First-principles data

Task: estimate the HSE06 hybrid DFT result for rhombohedral ordered In0.125Ga0.875As (R3m, rhombohedral) (in the InGa7P8 lattice).
Answer: calculated bandgap energy 1.5 eV

Q: What does r2SCAN meta-GGA give for tetragonal lithium barium orthosilicate (I-42m, tetragonal)?
A: The calculated bandgap energy is 5.4 eV.

Q: What does GGA-PBEsol give for Tl2BaCd2O4 (C2/m)?
A: The calculated bandgap energy is 0.8 eV.

Q: What does WC give for cubic niobium monoxide (Pm-3m, cubic) (P = 5 GPa)?
A: The calculated bandgap energy is 0.0 eV.
Experiment gives NbO (NaCl type, Pm-3m) at ambient pressure a band gap of 0 eV (a metal, no gap).

Q: What does HSEsol give for rhombohedral CaZrN2 (R-3m, rhombohedral) ((0001) biaxial strain, ε = +0.5%)?
A: The calculated bandgap energy is 1.4 eV.

Q: What does HSE06 hybrid DFT give for orthorhombic platinum monoboride (Cmcm, orthorhombic) (in the NiB lattice)?
A: The calculated bandgap energy is 0.0 eV.

Q: What does HSE06 hybrid DFT give for rhombohedral SrAlGaB2O7 (R3, rhombohedral)?
A: The calculated bandgap energy is 6.1 eV.

Task: estimate the r²SCANh result for orthorhombic SiSSe (Cmmm, orthorhombic).
Answer: calculated bandgap energy 3.0 eV

Task: estimate the HSE06 hybrid DFT result for trigonal CsGaPH (P3m1, trigonal).
Answer: calculated bandgap energy 2.3 eV

Q: What does GGA-PBEsol give for monoclinic YInTe2 (Pm, monoclinic) (in the YAlTe2 lattice)?
A: The calculated bandgap energy is 0.0 eV.

Task: estimate the HSE06 hybrid DFT result for tetragonal ordered Cd0.25Hg0.5Zn0.25Te (I-4, tetragonal).
Answer: calculated bandgap energy 0.8 eV

Q: What does HSE06 hybrid DFT give for tetragonal Fr2RbBiH2F4 (I4/mmm, tetragonal)?
A: The calculated bandgap energy is 3.1 eV.

Q: What does HSE06 hybrid DFT give for BaZn2Si2 (I4/mmm)?
A: The calculated bandgap energy is 0.0 eV.

Task: estimate the mBJ result for monoclinic YScIn2N4 (P2/m, monoclinic) ((001) biaxial strain, ε = -1.2%).
Answer: calculated bandgap energy 2.7 eV

Q: What does HSE06 hybrid DFT give for rhombohedral LaYBi2 (R-3m, rhombohedral) (under biaxial strain of +1% in the (10-10) plane, other dimensions fixed)?
A: The calculated bandgap energy is 0.0 eV.

Q: What does HSE06 hybrid DFT give for tetragonal ScPdCuGe2 (I-4m2, tetragonal) (under biaxial strain of -3.6% in the (001) plane, other dimensions fixed)?
A: The calculated bandgap energy is 0.0 eV.